DFT results

the gas-phase reaction Al(CH3CH(CH3)O)(CH3)2 + cyclo[OSiH2OSiH2] → Al(OSiH2OSiH2CH3)(CH3CH(CH3)O)(CH3), second reactant: a molecular model of a siloxane ring of two Si; surface modeled: silica
functional: PW6B95-D3(BJ)//ωB97X-D3(BJ)
remark: not checked against measurements
ΔH‡ (298 K, singlet path, vs. separated reactants): -58.9 kJ mol⁻¹

gas-phase reaction Ga(OtBu)3 + H2S → Ga(OtBu)2(SH) + tBuOH
functional: ωB97M-V//PBE0-D3(BJ)
remark: not checked against measurements; the reactants first form a complex; the barrier from the reactants' complex may be much higher
Δ‡H (one step, 298 K, from separated reactants): -19.6 kJ mol⁻¹
Gibbs free energy of activation at 298 K and 1 bar (one step, relative to separated reactants): 26 kJ mol⁻¹
Gibbs free energy of activation at 500 K and 1 bar (one step, relative to separated reactants): 58 kJ mol⁻¹
Gibbs free energy of activation at 700 K and 1 bar (one step, relative to separated reactants): 90 kJ mol⁻¹

protonolysis reaction TaBr5(g) + HCl(g) → TaBr4Cl(g) + HBr(g)
functional: r2SCAN-D4//ωB97X-D3(BJ)
remark: the same calculation in ωB97M-V missed its lab check on activation energies
ΔH‡ (298 K, singlet path, vs. separated reactants): 2.7 kJ mol⁻¹

the gas-phase reaction MoO2(Me-amd)2 + H2 → MoO2H(Me-amd) + HMe-amd, Me-amd: N,N'-dimethylacetamidinato
functional: CCSD(T)//PBE0-D3(BJ)
remark: not checked against measurements
Δ‡H (one step, 298 K, from separated reactants): 117.8 kJ mol⁻¹

gas-phase reaction GeH3(NHtBu) → GeH2 + tBuNH2
functional: CCSD(T)//PBE0-D3(BJ)
remark: not checked against measurements
single-step enthalpy barrier at 298 K: 224.6 kJ mol⁻¹

the gas-phase reaction HfCp2Me2 + NH3 → HfCp2Me(NH2) + CH4
functional: ωB97M-V//PBE0-D3(BJ)
remark: not checked against measurements; the barrier from the reactants' complex may be much higher
Δ‡H (one step, 298 K, from separated reactants): 81.1 kJ mol⁻¹
Gibbs free energy of activation at 298 K and 1 bar (one step, relative to separated reactants): 129 kJ mol⁻¹
Gibbs free energy of activation at 500 K and 1 bar (one step, relative to separated reactants): 161 kJ mol⁻¹
Gibbs free energy of activation at 700 K and 1 bar (one step, relative to separated reactants): 193 kJ mol⁻¹

SiH(CH3)3 + Si2H6 → CH3Si(CH3)2SiH3 + SiH4 (silylation, gas phase)
functional: CCSD(T)//ωB97X-D3(BJ)
remark: not checked against measurements
ΔH‡ (298 K, singlet path, vs. separated reactants): 275.0 kJ mol⁻¹

gas-phase reaction AlCl2(OiPr) → AlCl2(OH) + propene
functional: ωB97M-V//PBE0-D3(BJ)
remark: not checked against measurements
single-step enthalpy barrier at 298 K: 246.2 kJ mol⁻¹
G_TS − G_reactants at 298 K and 1 bar, single step: 242 kJ mol⁻¹
G_TS − G_reactants at 500 K and 1 bar, single step: 240 kJ mol⁻¹
G_TS − G_reactants at 700 K and 1 bar, single step: 237 kJ mol⁻¹

gas-phase reaction Ag(NEt2) → Ag(NHEt) + C2H4
functional: CCSD(T)//PBE0-D3(BJ)
remark: not checked against measurements
single-step enthalpy barrier at 298 K: 206.8 kJ mol⁻¹

protonolysis reaction RuCl4(g) + CH3OH(g) → Ru(CH3O)Cl3(g) + HCl(g)
functional: PW6B95-D3(BJ)//ωB97X-D3(BJ)
remark: the same calculation in ωB97M-V missed its lab check on activation energies; the saddle lies below the separated products; a ground state's spin is unsure
ΔH‡ (298 K, singlet path, vs. separated reactants): 20.7 kJ mol⁻¹

bimolecular gas-phase insertion step SiCl2 + TiF4 → Ti(SiCl2F)F3
functional: PBE0-D3(BJ)//ωB97X-D3(BJ)
remark: the same calculation in ωB97M-V missed its lab check on activation energies; a lower saddle may exist
ΔH‡ (298 K, singlet path, vs. separated reactants): -5.1 kJ mol⁻¹

gas-phase reaction Al(CH3CH(CH2)CH3)2(N(CH3)2) → AlH(CH3CH(CH2)CH3)(N(CH3)2) + CH3C(CH2)CH3
functional: rev-vdW-DF2//PBE0-D3(BJ)
remark: the same calculation in ωB97M-V missed its lab check on main-group barriers
single-step activation enthalpy at 298 K: 111.7 kJ mol⁻¹

gas-phase reaction Mo(NEt2)4 → MoH(NEt2)3 + EtN=CHMe
functional: r2SCAN-D4//PBE0-D3(BJ)
remark: not checked against measurements; the saddle lies below the separated products; the products need a change of spin
single-step enthalpy barrier at 298 K: 83.1 kJ mol⁻¹

gas-phase reaction Si(OMe)3(OiPr) → Si(OH)(OMe)3 + propene
functional: ωB97M(2)//PBE0-D3(BJ)
remark: not checked against measurements
single-step enthalpy barrier at 298 K: 249.4 kJ mol⁻¹

gas-phase reaction WMe6 + NH3 → WMe5(NH2) + CH4
functional: ωB97M-V//PBE0-D3(BJ)
remark: not checked against measurements; the barrier from the reactants' complex may be much higher
Δ‡H (one step, 298 K, from separated reactants): 59.4 kJ mol⁻¹
Gibbs free energy of activation at 298 K and 1 bar (one step, relative to separated reactants): 110 kJ mol⁻¹
Gibbs free energy of activation at 500 K and 1 bar (one step, relative to separated reactants): 143 kJ mol⁻¹
Gibbs free energy of activation at 700 K and 1 bar (one step, relative to separated reactants): 176 kJ mol⁻¹

gas-phase reaction PBr3 + H2O → PBr2(OH) + HBr
functional: ωB97M(2)//PBE0-D3(BJ)
remark: not checked against measurements; the barrier from the reactants' complex may be much higher
Δ‡H (one step, 298 K, from separated reactants): 179.6 kJ mol⁻¹